Calculated properties

compound, system, functional, remark, "optical charge-transition level from charge 0 to -1, relative to the 4H-SiC VBM [eV]", lattice relaxation energy following the vertical 0 → -1 transition [eV], "optical charge-transition level from charge -1 to 0, relative to the 4H-SiC VBM [eV]", lattice relaxation energy following the vertical -1 → 0 transition [eV], ΔQ (0/-1) [amu^½ Å]
a Si vacancy near the interface of SiO2 on 4H-SiC(1-100), "3.8 Å into the 4H-SiC from interface 2, at a site bonded to 4 C", HSE06, one site in one model; a metastable level; the defect moves or rebonds away from this site; this method missed its lab check; includes rebonding, 2.95, 0.51, 1.04, 1.40, 9.9